First-principles data

Calculations on AgNi₄Zr [F4̄3m, #216] (+2.4% equibiaxial strain in (001)) with r2SCAN yield a ρ × λ parallel to the c axis of 11.99 10⁻¹⁶ Ω m², an energy relative to the unstrained structure of 13.33 meV atom⁻¹ and an average in-plane stress (tensile positive) of 6.587 GPa.

Calculations on B8 MgTe with TPSSh yield a calculated band gap E_g of 1.58 eV. Measurements on MgTe (phase not stated) find a band gap of 3.49 eV.

With PBEsol, we obtain for SnSi7 [Amm2] a modulus of rigidity (Hill average) of 52.62 GPa, a polycrystalline Young's modulus (Hill) of 130.4 GPa, a Hill-averaged Poisson ratio of 0.239, an empirically estimated Vickers hardness of 7.946 GPa, a longitudinal sound speed in the polycrystalline material of 7.119 km/s and an aggregate shear-wave velocity V_S of 4.170 km/s.

With PBEsol, we obtain for WSc₂Ba₃O₉ [P3̄m1, #164] a zero-frequency electronic refractive index (directional average) of 2.246 and a signed birefringence (n_ε − n_ω) of -0.014.

With r2SCAN, we obtain for Cd₂PbRb₂Te₄ [C2/m, #12] a volume per atom of 37.5 Å³ per atom.

With MN15-L, we obtain for BiInTe₂ [R3m, #160] a calculated E_g (direct) of 0.601 eV.

With PBEsol, we obtain for CuLi₂PS₄ [I4̄, #82] a K_0 of 48 GPa.

Calculations on BaMg [P4/mmm] with r2SCAN yield an in-plane ρλ product of 18.12 10⁻¹⁶ Ω m² and a ρ × λ parallel to the c axis of 18.29 10⁻¹⁶ Ω m².

Calculations on NbYSe₄ [I4₁/a, #88] with WC yield an orientationally averaged effective hole mass (harmonic average) of 0.769 mₑ.

With PBEsol+D3(BJ), we obtain for SrS₃ [Aea2, #41] a volume per atom of 22.9 Å³ per atom.

Calculations on Cd₃Mg₃Se₂Te₄ [P3m1, #156] (-1% equibiaxial strain in (0001)) with LDA yield a volume per atom of 30.6 Å³ per atom.

With PBEsol, we obtain for NaBeSb [P4/nmm] an orientationally averaged effective hole mass (harmonic average) of 0.225 mₑ, a C11 of 93.54 GPa, a C12 of 17.89 GPa, a C13 of 20.43 GPa and a C33 of 58.20 GPa.

Calculations on Mo₆TaTi [Amm2, #38] with HSE06 yield a frequency of the lowest Γ-point optical mode (negative values denote imaginary frequencies) of 162.3 cm-1.

Calculations on AlBNP [Pmc21] with HSE06 yield a calculated E_g (direct) of 1.929 eV.

Calculations on Si₄C₃Ge [P4̄3m, #215] with r2SCAN yield a volume per atom of 12.6 Å³ per atom.

With DSH+SOC, we obtain for Sn₂SrBaN₄ [I4̄, #82] a calculated band gap E_g of 2.68 eV.